Pt(001)/YF3(010) (β-YF3 type) stack by r2SCAN+rVV10 with HSE06 band edges => Schottky barrier to the conduction band 4.71 eV
Sc2S3(001) (Fddd)/PtS(101) (P42/mmc) by r2SCAN+rVV10 => W_sep 0.704 J/m^2, shortest film–substrate distance 2.49 angstrom, interface dipole barrier -0.602 eV
NbSi2(0001) (P6222)/Rb2PtCl6(111) (Fm-3m) by r2SCAN+rVV10 => shortest film–substrate distance 2.35 angstrom, interface dipole barrier -1.83 eV
InP/In0.5Ga0.5As on In0.8125Al0.1875P(001) by HSE06 + spin-orbit coupling => ΔE_c (In0.5Ga0.5As relative to InP) -0.253 eV, ΔE_v (InP relative to In0.5Ga0.5As) -0.440 eV, calculated bandgap of InP 1.41 eV, calculated bandgap of In0.5Ga0.5As 0.711 eV
Ir3Si(101) (I4/mcm) contact to GdAlO3(110) (Pnma) by r2SCAN+rVV10 with HSE06 band edges (remark: this method failed a lab check: a barrier's change between two metals on one substrate; 4f levels left out) => Schottky barrier to the conduction band 3.33 eV, Schottky barrier to the valence band 3.51 eV
BeSiN2(100) (Pna21)/SnO2(101) (P42/mnm) heterojunction by r2SCAN+rVV10 with HSE06 band edges => ΔE_v (BeSiN2 relative to SnO2) 0.748 eV, ΔE_c (BeSiN2 relative to SnO2) 4.40 eV
bilayer YOCl by r2SCAN+rVV10 (remark: this method failed a lab check: normal stiffness) => normal stiffness K_n 42.3 GPa/nm
Rh(111)/SrMoO4(112) (scheelite type) stack by r2SCAN+rVV10 (remark: this method failed a lab check: a work of adhesion's change between two substrates) => W_sep 0.940 J/m^2, min(W_sep, 2γ_metal) 0.940 J/m^2, contact angle (CA) 130 degrees